Computed values

At the r²SCAN level, Mg3Pd2Ga3 [Cmcm] shows a hyperbolic bandwidth of 0.00 eV and an avg. Im ε_inter for λ from 800 to 2500 nm of 47.
At the r²SCAN level, Ba2Ag3GaAl4 [P-4m2] shows a hyperbolic bandwidth of 0.00 eV and an avg. Im ε_inter for λ from 800 to 2500 nm of 34.
According to r²SCAN, Sr2Au3In [Fmmm] has a hyperbolic bandwidth of 0.00 eV and an avg. Im ε_inter for λ from 800 to 2500 nm of 21.
According to r²SCAN, Cu4Zn5Si [C2/m] has a hyperbolic bandwidth of 0.00 eV and an avg. Im ε_inter for λ from 800 to 2500 nm of 52.
According to r²SCAN, ZnAs [Cm] has a hyperbolic bandwidth of 0.11 eV and an avg. Im ε_inter for λ from 800 to 2500 nm of 4.2.
At the r²SCAN level, LaPdCuGe2 [P4/nmm] shows a hyperbolic bandwidth of 0.00 eV and an avg. Im ε_inter for λ from 800 to 2500 nm of 25.
At the r²SCAN level, LaAgAl3 [Cmcm] shows a hyperbolic bandwidth of 0.00 eV and an avg. Im ε_inter for λ from 800 to 2500 nm of 33.
According to r²SCAN, LaPd6Sn4 [P-6m2] has a hyperbolic bandwidth of 0.00 eV and an avg. Im ε_inter for λ from 800 to 2500 nm of 40.
According to r²SCAN, Ni2Ge [Pmmn] has a hyperbolic bandwidth of 0.00 eV and an avg. Im ε_inter for λ from 800 to 2500 nm of 34.
According to r²SCAN, RuPd3In4 [P4/mmm] has a hyperbolic bandwidth of 0.00 eV and an avg. Im ε_inter for λ from 800 to 2500 nm of 27.
At the r²SCAN level, Y2MgPt2 [P4/mbm] shows a hyperbolic bandwidth of 0.00 eV and an avg. Im ε_inter for λ from 800 to 2500 nm of 39.
At the r²SCAN level, LaPdIn6 [P4/mmm] shows a hyperbolic bandwidth of 0.00 eV and an avg. Im ε_inter for λ from 800 to 2500 nm of 38.